reaction Rh(acac)* + H* → Rh* + Hacac* on Al/Rh-terminated RhAl(110), Hacac: acetylacetone (enol), acac: acetylacetonate by RPBE//rev-vdW-DF2 (remark: a much lower path may exist; an earlier saddle may be higher) → activation barrier from the separately adsorbed reactants 1.20 eV
O vacancy with added F near the interface of Al2O3 on As-terminated In0.5Ga0.5As(001), 1.0 Å into the amorphous Al2O3 from interface 1, the upper As-terminated (001) face of In0.5Ga0.5As against Al2O3 by HSE06 (remark: one site in one model; includes a wider rearrangement of the stack; not checked against measurements) → binding energy (positive if bound) relative to a free F atom (Fermi level at the VBM of In0.5Ga0.5As) 5.00 eV, binding energy (positive if bound) relative to a free F atom (Fermi level at mid-gap of In0.5Ga0.5As) 4.74 eV, binding energy (positive if bound) relative to a free F atom (Fermi level at the CBM of In0.5Ga0.5As) 4.48 eV
the reaction C2H4* → CH2CH* + H* on Pt(111) by optB88-vdW//rev-vdW-DF2 (remark: the same calculation in rev-vdW-DF2 missed its lab check) → activation barrier from the adsorbed reactant 0.84 eV, energy of the transition state relative to the gas-phase reactant -0.62 eV
TiCl3* dissociation into TiCl2* and Cl* on Si-terminated C54 TiSi2(111) with 13.2 Si adatoms per nm², surface cell area 1.36 nm² by optB88-vdW//rev-vdW-DF2 (remark: this method puts whole depositions too far uphill; the surface itself rearranges; an adsorbed state may be short-lived; the search may have missed a lower arrangement of the layer) → reaction energy (each species adsorbed separately) -0.15 eV